Calculated properties

* the aqueous cleavage of the Ge-Ge bond of GeH2(OH)-GeH3 (a cluster model of germanium) by NH2O⁻, 3 further explicit waters, etchant at 1 mol/L, associative path: LC-ωPBE-D3(BJ)/SMD//B3LYP-D4 (remark: this method missed its lab check; the change with temperature is unreliable; ωB97M-V's barriers for Ge and SiGe are far above those from measured etch rates) per-bond log10 TST rate (rate in s⁻¹) for 1 M etchant at T = 80 °C -1.4
* amorphous 3:1:1 indium-gallium-zinc oxide, O atom (bonded to 2 In, 1 Ga and 1 Zn; to 1 In, 1 Ga and 1 Zn without the defect; 2.91 Å from the defect) at an O vacancy (charge 0; the missing O was bonded to 2 In and 2 Zn; nearest metals In at 1.6 Å, In at 1.8 Å, Zn at 2.3 Å, Zn at 2.5 Å and Zn at 3.2 Å): r²SCAN (remark: such values missed their lab check; a learned potential made the glass; includes a lasting rearrangement of the glass) ¹⁷O NMR quadrupolar coupling parameter C_Q 4.12 MHz, quadrupolar asymmetry 0.24
* the reaction HF* → F* + H* on Si-terminated HfSi(210) (axes b < c < a): harmonic transition-state theory on optB88-vdW//rev-vdW-DF2 (remark: the same calculation in rev-vdW-DF2 missed its lab check on barriers) log10 of the forward rate coefficient in s⁻¹ at 200 °C 13.0, log10 of the forward rate coefficient in s⁻¹ at 300 °C 13.1, log10 of the forward rate coefficient in s⁻¹ at 400 °C 13.1, log10 of the reverse reaction rate per site in s⁻¹ at unit coverages and 300 °C 0.2, log10 γ at 300 °C, γ = reaction probability per gas-surface collision 0.0
* amorphous 2:1:3 indium-gallium-zinc oxide, Zn atom (bonded to 5 O at 1.97 to 2.33 Å), pristine, quenched model 7: HSE06 on r²SCAN geometries (remark: such values missed their lab check; a learned potential made the glass) nuclear quadrupole coupling constant C_Q of ⁶⁷Zn 6.3 MHz
* ZrHfO4 [Pc, monoclinic], (N_O + N_O) complex, polar orthorhombic phase, Hf and Zr in alternate (001) planes, charge +3, spin 1/2, on the O site with 2 Hf and 1 Zr at a mean 2.11 Å and the O site with 2 Hf and 2 Zr at a mean 2.19 Å, about C1 symmetry, nucleus: N with 1 N at 1.17 Å, 2 Hf at 2.26 to 2.70 Å and 1 Zr at 2.42 Å, part of the defect and with the most spin: DD-PBE0 on HSE06 geometries a_iso(¹⁴N) 7.91 MHz, axial part b of the ¹⁴N hyperfine interaction (A∥ = a_iso + 2b) 24.7 MHz, ¹⁴N nuclear quadrupole coupling constant 3.61 MHz, Voronoi spin population of the atom 0.457 electrons
* monoclinic HfO2, C_O, at the 4e position, surrounded by 3 hafnium and 1 oxygen atoms averaging 2.19 Å away: HSE (remark: this charge state isn't settled) minimum C–O interatomic distance in charge state +6 1.28 Å, C dopant offset from the lattice site at q = +6 2.42 Å
* c-BN, (Mg_B + Mg_B) complex, charge 0, spin 1, about C2v symmetry, nucleus: N with 4 B at 1.54 to 1.58 Å, 2.38 Å from the atom with the most spin, mean of 4 alike: r²SCAN on HSE06 geometries (remark: probably depends on the cell's size; in a test radical the isotropic part was over 25% off the all-electron value) a_iso(¹⁴N) 2.02 MHz, axial part b of the ¹⁴N hyperfine interaction (A∥ = a_iso + 2b) 1.19 MHz
* α-cristobalite SiO2(101) with a surface chlorine density of 4.9 nm⁻², etch step (*O)2SiCl2 + Cl2(g) → (*O)SiCl3 + *OCl (Cl2 breaking the Si-O back bond; once the site has reacted with 1 HCl), lateral cell size: 1.63 nm²: rev-vdW-DF2//r²SCAN+rVV10 (remark: not checked against measurements) E_ads = E(surface + reactant) − E(surface) − E(reactant) -0.27 eV, reaction energy from separated reactants to product 1.19 eV
* O vacancy near the amorphous SiO2/β-Ga2O3(-201) interface, 2.9 Å into the β-Ga2O3 from interface 1, total charge 0, reaction: the O vacancy + H2 → 2 H on its cations: HISS (remark: one path at one site in one model; not checked against measurements) forward reaction barrier 0.49 eV, activation energy for the reverse reaction, Ea,r 1.74 eV, ΔE = E_final − E_initial -1.24 eV
* the transition state of the gas-phase ligand exchange MoF6 + Ga(CH3)3 → Mo(CH3)F5 + Ga(CH3)2F, singlet path: ωB97X-V abs(ν_imag) 113 cm-1, Hirshfeld group charge Q of the atoms originating from the first reactant 0.01 e
* a-Si:H with C_H = 10 at.% (simulation cell: H12Si108), one Kr atom, lowest-energy interstitial site of one cell, centre 2.83 Å from the nearest pristine host atom, shortest contact with the host Kr···Si 3.01 Å: rev-vdW-DF2 on r²SCAN+rVV10 geometries (remark: not checked against measurements; a learned potential made the glass) energy of solution from the gas phase (negative if energetically favourable) 0.77 eV
* a-In-Ga-O (cation ratio In:Ga = 1:5), In atom (bonded to 5 O and 1 H; to 5 O without the defect; 1.88 Å from the defect) at an O vacancy holding one H (charge -1; as H on metal; the missing O was bonded to 1 In and 2 Ga; nearest metals In at 1.9 Å, Ga at 2.0 Å, Ga at 2.8 Å, Ga at 3.5 Å and Ga at 3.6 Å): HSE06 on r²SCAN geometries (remark: such values missed their lab check, which had only other elements; a learned potential made the glass; it may ionize in a larger cell; metals trap two of the electrons, and in HSE06 such forms are almost never as stable as charge +1) quadrupole coupling constant C_Q of ¹¹⁵In 271 MHz
* AlN(10-10) passivated with one OH group on every outermost Al and one H atom on every outermost N, band of the Al-O stretch of OH bonded to Al and Hf (one mode per cell) at the reacting site after the step O-H* + Hf(NMe2)4 → O-Hf(NMe2)3* + HNMe2, slab model with a cell area of 0.9 nm²: GGA-PBEsol (remark: the product may have lower forms) average length of the bonds undergoing the stretching vibration 1.768 Å
* ZnSe [F-43m, cubic], under uniaxial tension along [110], all other stress components relaxed: r²SCAN deformation energy ΔE at 1% strain in tension 0.6 meV/atom, deformation energy ΔE at 2.5% strain in tension 3.6 meV/atom, deformation energy ΔE at 5% strain in tension 13.6 meV/atom, deformation energy ΔE at 7.5% strain in tension 28.9 meV/atom, deformation energy ΔE at 10% strain in tension 48.7 meV/atom, deformation energy ΔE at 12.5% strain in tension 71.9 meV/atom
* a-In-Ga-O (cation ratio In:Ga = 1:2), O atom (bonded to 1 In and 2 Ga; 2.52 Å from the defect) at an O vacancy with one H 2.3 Å away (charge -1; as H on metal; the missing O was bonded to 1 In and 3 Ga; the metals nearest to the vacant site are Ga at 1.6 Å, Ga at 1.7 Å, Ga at 2.3 Å, In at 2.7 Å and Ga at 3.3 Å): HSE06 on r²SCAN geometries (remark: such values missed their lab check; a learned potential made the glass; metals trap two of the electrons, and in HSE06 such forms are almost never as stable as charge +1; the sign means little, as η is near 1) ¹⁷O NMR quadrupolar coupling parameter C_Q -4.28 MHz
* O vacancy with added F near the interface of monoclinic HfO2(001) on amorphous SiO2, distance from interface 1 into the amorphous SiO2: 6.2 Å: TASK (remark: one site in one model; shallow levels aren't counted) favored charge state at EF = EV of monoclinic HfO2 1 e, stable charge state at EF = E_CBM of monoclinic HfO2 -1 e
* a-In-Zn-O (cation ratio In:Zn = 2:1), O atom (bonded to 4 In at 2.15 to 2.22 Å), pristine, quenched model 7: HSE06 on r²SCAN geometries (remark: such values missed their lab check; a learned potential made the glass; the sign means little, as η is near 1) ¹⁷O NMR quadrupolar coupling parameter C_Q -1.30 MHz
* monoclinic ZrO2, (V_O + Mg_Zr) complex, charge -1, spin 1/2, on the O site with 3 Zr at a mean 2.09 Å, about C1 symmetry, nucleus: O with 4 Zr at 2.16 to 2.28 Å, 2.23 Å from the atom with the most spin: PBEsol on HSE06 geometries ¹⁷O isotropic hyperfine coupling constant -6.67 MHz, A_dip(¹⁷O) (A∥ = A_iso + 2A_dip) -1.57 MHz, electric quadrupole interaction constant eQV_zz/h of O-17 -0.55 MHz, Voronoi spin population of the atom 0.012 electrons
* Fe [Im-3m, cubic], decohesion at a (100) layer of arsenic atoms substituting for iron, As areal density 3.22 nm⁻², i.e. 1 per 4 in-plane primitive cells, uncharged cell, interlayer spacing 1.39 Å at the cut: GGA-PBEsol largest site magnetic moment with the two halves pulled rigidly apart by 2.2 Å 2.88 Bohr magnetons, maximum local magnetic moment at large rigid separation 2.88 Bohr magnetons
* Si-Ge bond breaking by HF(aq) in SiGe modeled as a SiH2(GeH3)-GeH3 cluster, 6 additional explicit water molecules, 1 M etchant, associative mechanism: r²SCAN-D4/SMD//B3LYP-D4 (remark: this method missed its lab check; no saddle was found, so a constrained structure stands in for it) Gibbs energy at 25 °C of the second transition state, where the silicon–germanium bond breaks, referenced to infinitely separated reactants 90.8 kJ mol⁻¹
* gaseous IrO2(OH), name: hydroxodioxoiridium: binary-encounter-Bethe (BEB) theory on G0W0 levels//ωB97X-D3(BJ) (remark: not checked against measurements) total electron impact ionisation cross-section at 100 eV 10.1 Å², total electron impact ionisation cross-section at 200 eV 8.68 Å², total electron impact ionisation cross-section at 500 eV 5.44 Å², total electron impact ionisation cross-section at 1000 eV 3.39 Å²
* Al(dmap)(CH3)2 adsorbed on Al/Cu-terminated θ-CuAl2(101), dmap: 1-dimethylamino-2-propoxide: detailed balance with unit sticking on r²SCAN+rVV10//rev-vdW-DF2 (remark: the same calculation in rev-vdW-DF2 missed its lab check on binding energies) common logarithm of the desorption rate coefficient k_des in s⁻¹ at 200 °C 1.0, common logarithm of the desorption rate coefficient k_des in s⁻¹ at 300 °C 3.9, common logarithm of the desorption rate coefficient k_des in s⁻¹ at 400 °C 5.9
* bixbyite Sc2O3, V_Sc, on Sc bonded to 6 O at 2.12 Å on average, magnetization 0 μB per cell at charge -1 and 1 μB per cell at charge -2, not the lowest-energy form at charge -2: HISS (remark: one charge is never the lowest (negative U); a lower electronic state was found; the carrier changes its orbital on the way; one vibration describes it poorly; such barriers missed their lab check, and real ones can be far lower) Marcus activation energy for electron capture by the defect in charge state -1 0.00 eV, classical hole capture barrier at charge -2 from the configuration coordinate diagram 0.53 eV, Marcus barrier height for hole trapping at the defect with charge -2 0.13 eV
* Ni3Si [Pm-3m], interstitial Rh: RPBE on r²SCAN geometries (remark: not checked against measurements; it pushes an atom of Ni off its site) dissolution energy of Rh, referenced to bulk Rh 3.19 eV